Computed values

Formula, Symmetry, System, Theory, Remark, Result, lab value
Mg3Cd3Zn2S8, C2/m, at 4.5 GPa, DFT-PBE, -, volume per atom 17.7 Å³ per atom, -
β-Sn, "I4_1/amd, #141", -0.5% biaxial strain in the (110) plane, DFT-PBEsol, -, lattice constant a 5.822 angstrom; unit cell dimension c 3.151 angstrom; calculated density 7.382 g/cm3; average nearest-neighbor distance ⟨dNN⟩ 3.016 angstrom; shortest Sn–neighbor distance in the first coordination shell 3.016 angstrom; longest center-to-vertex distance in the Sn coordination polyhedron 3.151 angstrom, "unstrained Sn (A5, I41/amd): density 7.3 g/cm³ (298 K); unstrained Sn (white, I41/amd): a = 5.831, c = 3.176 Å"
AuGaF4, "Cmmm, #65", -, PBE+D3(BJ), without LO-TO splitting, highest optical phonon frequency at Γ 510 cm^-1, -
Pt6AgIn, "P4/mmm, #123", -, DFT-r2SCAN, -, formation enthalpy -0.20 eV/atom, -
HfZrSeS3O2, -, "sheet, +2% biaxial strain in its plane", DFT-PBE, -, average nearest-neighbor distance ⟨dNN⟩ 2.123 angstrom; thickness between the outermost atoms 6.180 angstrom; shortest Se–neighbor distance in the first coordination shell 1.908 angstrom; longest center-to-vertex distance in the Se coordination polyhedron 1.908 angstrom, -
MoPt, Pmma, -, DFT-PBE, doubtful: it includes the strain energy of another functional's geometry, formation enthalpy -0.33 eV/atom, -
ordered AgMg0.5Zn0.5H3, "Fm-3m, #225", -, DFT-PBE, doubtful: it includes the strain energy of another functional's geometry, formation enthalpy 0.45 eV/atom, -
SrSnHf2O6, "Pmm2, #25", -, DFT-PBEsol, -, formation enthalpy -3.04 eV/atom, -
LiBiF4, "R-3m, #166", -, DFT (LDA), -, calculated band gap 4.16 eV, -
As, "Cmce, #64", +1.5% uniaxial strain along [001], DFT (LDA), -, N(E) within ~0.2 eV of EF 0.096 states/eV per atom; strain energy 0.475 meV atom⁻¹; uniaxial stress σ (positive in tension) 0.486 GPa, -
Y3PbC, "Pm-3m, #221", -, DFT (LDA), -, bulk modulus B 91 GPa, -
InN, -, -1.5% biaxial strain in the (0001) plane, DFT-PBE, -, lowest optical phonon frequency at Γ (imaginary shown as negative) 81.11 cm^-1, -
TaMoSn2S8, "Pmm2, #25", -, rev-vdW-DF2, doubtful: it relaxed to a cell whose proportions differ from the given one's by over 8%, formation enthalpy -0.54 eV/atom, -
AlNbO4, P-4m2, -, DFT-PBEsol, doubtful, effective mass of electrons 0.70 m₀, -
Na2O, "Pn-3m, #224", on the lattice of Ag2O, SevenNet-0 (machine-learned potential), -, c11 33.90 GPa; c12 56.20 GPa; c44 9.97 GPa, -
AuCuSn2, Imm2, -0.5% uniaxial strain along [010], optB88-vdW, -, N(E) within ~0.2 eV of EF 0.345 states/eV per atom; strain energy 0.149 meV atom⁻¹; uniaxial stress σ (positive in tension) -0.488 GPa, -